Calculated properties

Ga4As3N (Pm-3m) was studied in PET-OMat-S (machine-learned potential), where its mixing enthalpy with respect to Fm-3m GaN and Fm-3m GaAs equals 323.0 meV/atom.